{"compound": "yttrium technetium boride (YTc₃B₂)", "space_group": "P6/mmm, No. 191", "method": "r2SCAN", "calculated density [g/cm^3]": 8.13, "E_coh [eV per atom]": 6.19, "electronic density of states at the Fermi level N(EF) [per eV per atom]": 0.553}
{"compound": "NiGe", "space_group": "P213", "method": "r2SCAN", "calculated density [g/cm^3]": 8.55, "E_coh [eV per atom]": 4.35, "electronic density of states at the Fermi level N(EF) [per eV per atom]": 0.244}
{"compound": "intermetallic LaAu₅", "space_group": "P6/mmm, No. 191", "method": "r2SCAN", "calculated density [g/cm^3]": 14.74, "E_compound − E_competing phases [meV atom⁻¹]": 66, "E_coh [eV per atom]": 4.00, "electronic density of states at the Fermi level N(EF) [per eV per atom]": 0.42}
{"compound": "spinel Y₂CdSe₄", "method": "r2SCAN+rVV10", "calculated density [g/cm^3]": 5.05, "E_compound − E_competing phases [meV atom⁻¹]": 3, "E_coh [eV per atom]": 4.74}
{"compound": "calcium bismuth oxide (CaBi₂O₄)", "space_group": "P4₂/mbc, No. 135", "method": "r2SCAN", "calculated density [g/cm^3]": 6.36, "E_compound − E_competing phases [meV atom⁻¹]": 42, "E_coh [eV per atom]": 4.41}
{"compound": "Hg₂In₈SnSe₃S₁₃", "space_group": "Cm, No. 8", "method": "r2SCAN+rVV10", "calculated density [g/cm^3]": 5.43, "E_compound − E_competing phases [meV atom⁻¹]": 7, "E_coh [eV per atom]": 3.41}
{"compound": "sodium gallium sulfide (NaGaS₂)", "space_group": "C2, No. 5", "method": "r2SCAN+rVV10", "calculated density [g/cm^3]": 3.06, "E_coh [eV per atom]": 3.71}
{"compound": "ZnBeSiO₄", "space_group": "R3c, No. 161", "method": "r2SCAN", "calculated density [g/cm^3]": 2.82, "E_coh [eV per atom]": 5.55}
{"compound": "strontium bismuth telluride (Sr₅Bi₂Te₂)", "space_group": "Cmce, No. 64", "method": "r2SCAN+rVV10", "calculated density [g/cm^3]": 5.60, "E_compound − E_competing phases [meV atom⁻¹]": 47, "E_coh [eV per atom]": 3.70}
{"compound": "scandium silver silicide (ScAgSi)", "space_group": "F-43m, No. 216", "method": "r2SCAN+rVV10", "calculated density [g/cm^3]": 5.08, "E_compound − E_competing phases [meV atom⁻¹]": 214, "E_coh [eV per atom]": 4.45}
{"compound": "barium thorium sulfide (Ba₂Th₅S₇)", "space_group": "I4/mmm, No. 139", "system": "no spin", "method": "r2SCAN+rVV10", "calculated density [g/cm^3]": 7.81, "E_coh [eV per atom]": 6.21, "electronic density of states at the Fermi level N(EF) [per eV per atom]": 0.48}
{"compound": "Fe3Al2O2N", "space_group": "I-4m2", "method": "r2SCAN", "calculated density [g/cm^3]": 4.92, "E_compound − E_competing phases [meV atom⁻¹]": 296, "E_coh [eV per atom]": 5.33, "electronic density of states at the Fermi level N(EF) [per eV per atom]": 0.28}
{"compound": "copper cobalt telluride (Cu₁₂Co₂Te₁₃)", "space_group": "P1, No. 1", "method": "r2SCAN", "calculated density [g/cm^3]": 6.39, "E_compound − E_competing phases [meV atom⁻¹]": 93, "E_coh [eV per atom]": 3.19, "electronic density of states at the Fermi level N(EF) [per eV per atom]": 0.23}
{"compound": "yttrium aluminum nitride (Y₂AlN₃)", "space_group": "C2/c, No. 15", "method": "r2SCAN", "calculated density [g/cm^3]": 5.18, "E_compound − E_competing phases [meV atom⁻¹]": 141, "E_coh [eV per atom]": 6.07}
{"compound": "intermetallic Ba₆Mg₂₀In₃", "space_group": "R-3m, No. 166", "method": "r2SCAN", "calculated density [g/cm^3]": 3.20, "E_compound − E_competing phases [meV atom⁻¹]": 13, "E_coh [eV per atom]": 2.02, "electronic density of states at the Fermi level N(EF) [per eV per atom]": 0.50}
{"compound": "hafnium tantalum nitride (HfTaN₂)", "space_group": "P4/mmm, No. 123", "method": "r2SCAN", "calculated density [g/cm^3]": 14.52, "E_compound − E_competing phases [meV atom⁻¹]": 221, "E_coh [eV per atom]": 7.39, "electronic density of states at the Fermi level N(EF) [per eV per atom]": 0.38}
{"compound": "intermetallic Nb₆HgAl", "space_group": "P4/nmm, No. 129", "method": "r2SCAN", "calculated density [g/cm^3]": 8.98, "E_compound − E_competing phases [meV atom⁻¹]": 88, "E_coh [eV per atom]": 5.37, "electronic density of states at the Fermi level N(EF) [per eV per atom]": 0.67}
{"compound": "scandium zirconium nitride (ScZrN₂)", "space_group": "P4/nmm, No. 129", "method": "r2SCAN", "calculated density [g/cm^3]": 5.82, "E_compound − E_competing phases [meV atom⁻¹]": 13, "E_coh [eV per atom]": 6.91, "electronic density of states at the Fermi level N(EF) [per eV per atom]": 0.22}
{"compound": "silver niobium sulfide (AgNb₃S₆)", "space_group": "P6₃/mcm, No. 193", "method": "r2SCAN", "calculated density [g/cm^3]": 4.84, "E_compound − E_competing phases [meV atom⁻¹]": -3, "E_coh [eV per atom]": 5.11, "electronic density of states at the Fermi level N(EF) [per eV per atom]": 0.59}
{"compound": "intermetallic FePd₇", "space_group": "I4/mmm, No. 139", "method": "r2SCAN", "calculated density [g/cm^3]": 11.34, "E_compound − E_competing phases [meV atom⁻¹]": 5, "E_coh [eV per atom]": 4.28, "electronic density of states at the Fermi level N(EF) [per eV per atom]": 0.73}
{"compound": "hafnium palladium antimonide (Hf₃Pd₃Sb₄)", "space_group": "I-43d, No. 220", "method": "r2SCAN", "calculated density [g/cm^3]": 10.82, "E_compound − E_competing phases [meV atom⁻¹]": 91, "E_coh [eV per atom]": 4.79}
{"compound": "AgGaAl2P2S2", "space_group": "Pmc21", "method": "r2SCAN", "calculated density [g/cm^3]": 3.55, "E_compound − E_competing phases [meV atom⁻¹]": 21, "E_coh [eV per atom]": 3.95}
{"compound": "titanium oxide (Ti₆O₁₁)", "space_group": "C2/m, No. 12", "method": "r2SCAN", "calculated density [g/cm^3]": 3.50, "E_compound − E_competing phases [meV atom⁻¹]": 82, "E_coh [eV per atom]": 6.70, "electronic density of states at the Fermi level N(EF) [per eV per atom]": 0.26, "observed": "Ti6O11 (P-1): cohesive energy = 6.5652 eV per atom (0 K)"}
{"compound": "gallium sulfide (GaS)", "space_group": "C2/c, No. 15", "method": "r2SCAN+rVV10", "calculated density [g/cm^3]": 3.65, "E_coh [eV per atom]": 3.59, "observed": "GaS (hexagonal (lamellar), P63/mmc): density = 3.86 g/cm³"}